mBJ gives Pb$_2$Sn$_2$MgSe$_3$Te$_2$ (space group Cm, #8) a CBM effective mass of 0.31 m_e. optB88-vdW predicts that Zr$_2$Hf$_2$CN$_3$ (space group R3m, #160) has a density of states within about 0.4 eV of the Fermi energy of 0.285 states/eV per atom. r²SCAN gives CuAgTi$_4$ (space group P4/mmm, #123) a density of states within about 0.2 eV of the Fermi energy of 0.545 states/eV per atom. LDA predicts that a 2D sheet of Hf$_3$SeS$_5$ (space group P31m, #157) (2-layer) has an ionization potential of 6.30 eV. r²SCAN gives Sn$_2$S$_3$Se (space group P1, #1) a unit-cell edge length a of 5.936 Å, a b of 6.031 Å, a cell length c of 6.511 Å, a volumetric mass density of 3.817 g/cm^3, a mean distance to the closest neighbouring atom of 2.434 Å and an average bond length from Sn to its 4 closest atoms of 2.445 Å. revPBE gives Ag$_2$BrI(100) surface (space group C2/m, #12) (19.2 Å thin film) (remark: doubtful: the cells may differ in a second way, such as a distortion that only some of them made, so their differences needn't come from the stated change) an ionization potential of 4.80 eV. PBE gives arsenic incorporated on the phosphorus sublattice (As$_{P}$) (next to 3 Ga and 6 Ta) in GaTaP (space group P$\bar{6}$2m, #189) (16.7% As doping) a density of states within about 0.4 eV of the Fermi energy of 0.480 states/eV per atom. PBEsol gives Ga substituting for Zn in NiZnAl4 (space group I422) (1 in 4) a density of states within about 0.4 eV of the Fermi energy of 0.359 states/eV per atom. r²SCAN predicts that Heusler SnMnNi$_2$(110) surface (4.2 Å thin film) has a net magnetization of 1.30 μB/atom. PBE gives AlAg(11$\bar{2}$0) surface (space group P$\bar{6}$m2, #187) (10.2 Å thin film) an E$_{vac}$ − E$_F$ of 4.03 eV. PBE predicts that MgSiN$_2$(11$\bar{2}$0) surface (space group R3m, #160) (6.2 Å thin film) has an ionization potential of 4.94 eV. PBEsol gives Al$_4$Ba(100) surface (space group I4/mmm, #139) (6.9 Å thin film) an E$_{vac}$ − E$_F$ of 3.27 eV.